Simulation summary

compound, case, theory, remark, Al-P distance (bond to the leaving group) [Å], magnitude of the imaginary frequency [cm-1], Al-O distance (forming bond) [Å], angle between the forming bond and the bond to the leaving group [degrees]
second transition state for Al–P bond cleavage in AlCl2(H2O)-PH2 (AlP cluster model) by H3PO4 in aqueous solution, "3 further explicit waters, etchant at 1 mol/L, a path on which the metal first binds the new group; at this point: Al-O forms", B3LYP-D4/C-PCM, the vibrations don't confirm a saddle, 2.560, 14, 3.130, 81